We ran DFT-r2SCAN on Na3CoH6 (Pnma) and found that its mean Bader charge (Na) is 0.85 e, its mean Bader charge (Co) is 0.41 e and its mean Bader charge (H) is -0.49 e.
We ran DFT-r2SCAN on SbTi3 (I4/mcm, no. 140) and found that its mean Bader charge (Ti) is 0.56 e and its mean Bader charge (Sb) is -1.68 e.
We ran r²SCAN+rVV10 on RbLiScBr5 (C2/c) and found that its mean Bader charge (Rb) is 0.86 e, its mean Bader charge (Li) is 0.90 e, its mean Bader charge (Sc) is 1.94 e and its mean Bader charge (Br) is -0.74 e.
We ran r²SCAN+rVV10 on MgSeY2 (R-3m, no. 166) and found that its mean Bader charge (Y) is 1.33 e, its mean Bader charge (Mg) is -1.03 e and its mean Bader charge (Se) is -1.63 e.
We ran DFT-r2SCAN on B2O6SnZn (R-3, no. 148) and found that its mean Bader charge (Zn) is 1.45 e, its mean Bader charge (Sn) is 2.65 e, its mean Bader charge (B) is 2.42 e and its mean Bader charge (O) is -1.49 e.
We ran DFT-r2SCAN on Al2(HPO3)3·4H2O (P21, no. 4) and found that its mean Bader charge (Al) is 2.63 e, its mean Bader charge (H) is 0.31 e, its mean Bader charge (P) is 3.71 e and its mean Bader charge (O) is -1.52 e.
We ran DFT-r2SCAN on Al2Pt7Sr3 (R-3m, no. 166) and found that its mean Bader charge (Sr) is 1.39 e, its mean Bader charge (Pt) is -1.19 e and its mean Bader charge (Al) is 2.08 e.
When CoKO3Rb (P21/m, no. 11) is calculated with r²SCAN+U, the mean Bader charge (Rb) is 0.84 e, the mean Bader charge (K) is 0.84 e, the mean Bader charge (Co) is 1.63 e and the mean Bader charge (O) is -1.10 e.
We ran r²SCAN+rVV10 on CuI4Li3 (I-42m, no. 121) and found that its mean Bader charge (Li) is 0.89 e, its mean Bader charge (Cu) is 0.39 e and its mean Bader charge (I) is -0.76 e.
We ran DFT-r2SCAN on LaPd5Sn2 (Immm) and found that its mean Bader charge (La) is 1.63 e, its mean Bader charge (Pd) is -0.51 e and its mean Bader charge (Sn) is 0.47 e.
We ran r²SCAN+U+rVV10 on FePCl8 (Pbcm) and found that its mean Bader charge (Fe) is 1.61 e, its mean Bader charge (P) is 2.96 e and its mean Bader charge (Cl) is -0.57 e.
When ordered Ba0.5Sr0.5InGe (P-3m1, no. 164) is calculated with DFT-r2SCAN, the mean Bader charge (Ba) is 1.19 e, the mean Bader charge (Sr) is 1.39 e, the mean Bader charge (In) is -0.24 e and the mean Bader charge (Ge) is -1.05 e.
We ran DFT-r2SCAN on Nb2Ru2Zn (Cmcm, no. 63) and found that its mean Bader charge (Nb) is 0.92 e, its mean Bader charge (Ru) is -0.95 e and its mean Bader charge (Zn) is 0.05 e.
When Pb6AmF15 (R3m) is calculated with DFT-r2SCAN, the mean Bader charge (Pb) is 1.62 e, the mean Bader charge (Am) is 2.36 e and the mean Bader charge (F) is -0.81 e.
When Fe2PdRh5 (I4/mmm, no. 139) is calculated with DFT-r2SCAN, the mean Bader charge (Fe) is 0.79 e, the mean Bader charge (Rh) is -0.26 e and the mean Bader charge (Pd) is -0.29 e.
We ran r²SCAN+rVV10 on Sn3Sb (C222) and found that its mean Bader charge (Sn) is 0.07 e and its mean Bader charge (Sb) is -0.22 e.
We ran DFT-r2SCAN on Ag4MgY (C2/m, no. 12) and found that its mean Bader charge (Y) is 1.67 e, its mean Bader charge (Mg) is 1.55 e and its mean Bader charge (Ag) is -0.81 e.
When ScZr3In4 (P4/mmm) is calculated with DFT-r2SCAN, the mean Bader charge (Sc) is 1.23 e, the mean Bader charge (Zr) is 0.87 e and the mean Bader charge (In) is -0.96 e.
When SrAu2Ga2 (I4/mmm) is calculated with DFT-r2SCAN, the mean Bader charge (Sr) is 1.45 e, the mean Bader charge (Au) is -0.90 e and the mean Bader charge (Ga) is 0.18 e.
We ran DFT-r2SCAN on Ti2NiPtGa2 (P-6m2) and found that its mean Bader charge (Ti) is 1.32 e, its mean Bader charge (Ni) is -0.80 e, its mean Bader charge (Pt) is -1.69 e and its mean Bader charge (Ga) is -0.08 e.
We ran r²SCAN+rVV10 on Ni5RhTe12 (C2/m, no. 12) and found that its mean Bader charge (Ni) is 0.07 e, its mean Bader charge (Rh) is -0.23 e and its mean Bader charge (Te) is -0.01 e.
When AuLa2Zn3 (Pmm2, no. 25) is calculated with DFT-r2SCAN, the mean Bader charge (La) is 1.45 e, the mean Bader charge (Au) is -1.31 e and the mean Bader charge (Zn) is -0.53 e.
We ran r²SCAN+rVV10 on C8H12CuN6O6 (P-1, no. 2) and found that its mean Bader charge (Cu) is 1.14 e, its mean Bader charge (C) is 0.86 e, its mean Bader charge (O) is -1.00 e, its mean Bader charge (N) is -0.99 e and its mean Bader charge (H) is 0.33 e.
We ran DFT-r2SCAN on Pd3PtCu6 (P21/m) and found that its mean Bader charge (Pd) is -0.28 e, its mean Bader charge (Pt) is -0.55 e and its mean Bader charge (Cu) is 0.23 e.
When Ag7PaSe6 (R3, no. 146) is calculated with DFT-r2SCAN, the mean Bader charge (Ag) is 0.26 e, the mean Bader charge (Pa) is 2.10 e and the mean Bader charge (Se) is -0.66 e.
When Hf2Sc2Zr3 (C2/m, no. 12) is calculated with DFT-r2SCAN, the mean Bader charge (Sc) is 0.95 e, the mean Bader charge (Hf) is -0.51 e and the mean Bader charge (Zr) is -0.28 e.
We ran DFT-r2SCAN on CuPd6Pt (P4/mmm, no. 123) and found that its mean Bader charge (Pd) is -0.01 e, its mean Bader charge (Pt) is -0.20 e and its mean Bader charge (Cu) is 0.29 e.
We ran r²SCAN+U on Bi2MgMnO6 (R3, no. 146) and found that its mean Bader charge (Bi) is 1.95 e, its mean Bader charge (Mg) is 1.76 e, its mean Bader charge (Mn) is 2.01 e and its mean Bader charge (O) is -1.28 e.
We ran DFT-r2SCAN on AlAu2Cu3 (Cmmm, no. 65) and found that its mean Bader charge (Cu) is -0.12 e, its mean Bader charge (Au) is -0.56 e and its mean Bader charge (Al) is 1.48 e.
When Rh3Sn (P63/mmc, no. 194) is calculated with DFT-r2SCAN, the mean Bader charge (Rh) is -0.29 e and the mean Bader charge (Sn) is 0.88 e.
When NbReSi (Ima2, no. 46) is calculated with DFT-r2SCAN, the mean Bader charge (Nb) is 1.23 e, the mean Bader charge (Re) is -0.76 e and the mean Bader charge (Si) is -0.47 e.
When MgNY2 (P63/mmc, no. 194) is calculated with DFT-r2SCAN, the mean Bader charge (Y) is 1.38 e, the mean Bader charge (Mg) is -0.68 e and the mean Bader charge (N) is -2.08 e.